Simulation summary

r²SCAN gives V5Cu (Cmmm) a volume of 13 Å³ per atom.